DFT results

formula  space group  system  functional  E_vac − E_CBM [eV]  experimental value
wurtzite CdTe  P63mc  (21-30)-oriented surface, terminated by CdTe over CdTe, from the bulk band edges  r²SCAN+rVV10  4.3  CdTe (zinc blende, F-43m): electron affinity 4.28 eV (300 K)
B2Cu2O6Sr  I-42m  (103)-oriented surface, terminated by O over Cu, from the bulk band edges  HSE06  1.9  -